[LDA] niobium nitride Nb2N3 in Pnma, (013) face: vacuum work function = 4.7 eV
[r²SCAN] LiAuAl2 in Fm-3m, (210) surface: vacuum work function = 3.6 eV
[r²SCAN+rVV10] radium bismuth oxide RaBiO3 in Pm-3m, (110) face: vacuum work function = 4.7 eV
[r²SCAN] K-Th-Pt compound KThPt4 in F-43m, (110) face: vacuum work function = 2.8 eV
[r²SCAN] nickel nitride (Ni3N) in P6_322, (20-21) face, spin polarisation off: vacuum work function = 4.7 eV
[r²SCAN] Sc-W-Ru compound Sc3WRu4 in P4/mmm, (101) face: vacuum work function = 3.6 eV
[r²SCAN+rVV10] Sc3ZrSi3Bi in Cmcm, (010) face: vacuum work function = 4.5 eV
[r²SCAN] scandium hafnium nitride Sc2HfN3 in P4/nmm, (110) face: vacuum work function = 2.1 eV
[PBEsol] Pt-Al-Sn compound PtAlSn in F-43m, (110) face: vacuum work function = 4.7 eV
[r²SCAN+rVV10] Cs2AgAsTe4 in Fddd, (131) face: vacuum work function = 4.2 eV
[r²SCAN] La-Ru-Al compound La2RuAl3 in P6_3/mmc, (11-20) face: vacuum work function = 3.2 eV
[r²SCAN] Sc-Ti-Al compound Sc5Ti2Al13 in P4/mmm, (115) face: vacuum work function = 4.1 eV
[r²SCAN] Cu6Au3Ge in P21/m, (001) surface: vacuum work function = 4.7 eV
[r²SCAN] HfAl2Ge in I4/mmm, (101) surface: vacuum work function = 4.3 eV
[r²SCAN+rVV10] Th-Zr-Bi compound ThZrBi in P4/nmm, (112) face: vacuum work function = 3.4 eV
[r²SCAN] silver hafnium titanium sulfide AgHfTi2S6 in P-31m, (2-1-12) face: vacuum work function = 5.1 eV
[r²SCAN] Ca2Cu2Al in Immm, (211) surface: vacuum work function = 3.3 eV
[r²SCAN] zirconium zinc germanide ZrZnGe in Pnma, (001) face: vacuum work function = 4.3 eV
[r²SCAN] Hf-Zr compound HfZr2 in P6/mmm, (11-20) face: vacuum work function = 4.2 eV
[r²SCAN+rVV10] Lu-Zr-Bi compound Lu3Zr2Bi3 in P6_3/mcm, (10-10) face: vacuum work function = 4.0 eV
[r²SCAN] Zr4C2O in C2/m, (100) face: vacuum work function = 4.4 eV
[r²SCAN] Hg-Pb compound HgPb3 in Pm-3m, (110) face: vacuum work function = 4.0 eV
[PBEsol] molybdenum antimonide Mo3Sb in Pm-3n, (100) face: vacuum work function = 4.2 eV
[r²SCAN] Hf3GeSi5 in Cmcm, (023) surface: vacuum work function = 4.8 eV